First-principles data

At the HSE06+SOC level, free holes in sodium strontium tantalum oxide (NaSr3TaO6) [No. 167] shows a (S²σ/τ)_max at T = 300 K of 13 ×10¹⁰ W/(m K² s), a (S²σ/τ)_max at T = 600 K of 18 ×10¹⁰ W/(m K² s) and a (S²σ/τ)_max at T = 900 K of 18 ×10¹⁰ W/(m K² s).